Calculated properties

With optB88-vdW, we obtain for rhombohedral NbTaLiNaS₆ (space group R3) (remark: doubtful: the cell and its end members may not have kept one structure) a mixing energy relative to Li₂TaNbS₆ and Na₂TaNbS₆ in the R3 structure of 14.17 meV/atom.